Computed values

[AM05] AgCsSiC in Ama2 (remark: doubtful: it relaxed to a cell whose proportions differ from the given one's by over 8%): formation enthalpy = 0.73 eV/atom
[GGA-PBEsol] WGe2 in I4/mmm: elastic stiffness constant C13 = 96.15 GPa, elastic stiffness constant C33 = 393.1 GPa, elastic stiffness constant C44 = 153.2 GPa, ν (Hill average) = 0.197, longitudinal sound speed in the polycrystalline material = 5.625 km/s, aggregate shear-wave velocity V_S = 3.454 km/s
[HISS] Pb7Si3 in R3m: density of electronic states g(E) within roughly 0.2 eV on either side of the Fermi level = 0.296 states/eV per atom
[r²SCAN] α-Si3N4, shear strain of +6.75% between the [0001] and [11-20] directions: mean NN distance = 1.725 Å, shortest Si–neighbor distance in the first coordination shell = 1.702 Å, distance from silicon to the furthest atom in its first coordination sphere = 1.767 Å
[HSE] tetragonal KN3 in I4/mcm: computed E_g^dir = 5.513 eV
[GGA-PBEsol] GaHI in Immm: formation enthalpy = -0.26 eV/atom
[r²SCAN] BiRh2Ti2As in P-4m2: formation enthalpy = -0.77 eV/atom
[HISS+SOC] Ga4PAs2Sb in R3m: computed E_g^dir = 0.598 eV, harmonic average of the effective mass of holes over crystal directions = 0.168 m₀
[BEEF-vdW] Ca4GeAs in P4/mmm: formation enthalpy = -0.76 eV/atom
[HSE03] fluorite-type CoSi2 in Fm-3m, +4.5% shear strain between [110] and [001]: density of electronic states g(E) within roughly 0.2 eV on either side of the Fermi level = 0.278 states/eV per atom, average band velocity magnitude at E_F = 9.001 10⁵ m/s, energy difference ΔE with respect to the unstrained lattice = 7.985 meV atom⁻¹, σ_shear = 4.287 GPa
[GGA-PBEsol] K2SCl4Br2 in I4/m: average volume per atom = 26.6 Å³/atom
[GGA-PBEsol] Rh4TiHf3P4 in P-43m, lattice parameters set to Hf3TiRh4As4 values: lowest optical phonon frequency at Γ (imaginary shown as negative) = 103.3 1/cm
[WC] CuCaF4 in P21/c (remark: doubtful: it includes the strain energy of another functional's geometry): formation enthalpy = -2.65 eV/atom
[GGA-PBEsol] PtLaSb in I41md: average volume per atom = 25.1 Å³/atom
[HSE] L21 AlCu2Ti, +1.6% biaxial strain in (001), no Poisson relaxation: computed band-gap energy = 0.00 eV
[r²SCAN] RbK3Ge2As4 in Cm, -2% uniaxial deformation along [100]: energy difference ΔE with respect to the unstrained lattice = 1.302 meV atom⁻¹, stress along the uniaxial loading direction (positive for tension) = -0.654 GPa
[LDA (VWN)] B2 MgAg in Pm-3m: density of electronic states g(E) within roughly 0.4 eV on either side of the Fermi level = 0.297 states/eV per atom
[GGA-PBEsol] Ca2LiNS in P4/mmm (remark: doubtful): harmonic average of the effective mass of holes over crystal directions = 0.436 m₀
[GGA-PBEsol] Ge4SnSSe4 in R3m (remark: doubtful: it relaxed to a cell whose proportions differ from the given one's by over 8%; without LO-TO splitting): ω_max(Γ) = 231 1/cm
[r²SCAN] Ba5SeS3Te in Cm: static k value = 14.4
[r2SCAN+rVV10] Mo2TiReTe8 in Pmm2: average volume per atom = 25.9 Å³/atom
[r2SCAN-L] GaInNa2Se4 in I-4, under 1 GPa: average volume per atom = 27.6 Å³/atom
[r²SCAN] hcp Ir: θ_D from elastic constants = 359.2 K; vs experiment: Ir (fcc, Fm-3m): Debye temperature 425 K (0 K)
[GGA-PBEsol] Li2NaSb in Fm-3m: direction-averaged optical dielectric constant = 9.069, orientationally averaged refractive index in the long-wavelength limit = 3.012, signed birefringence (n_ε − n_ω) = 0.000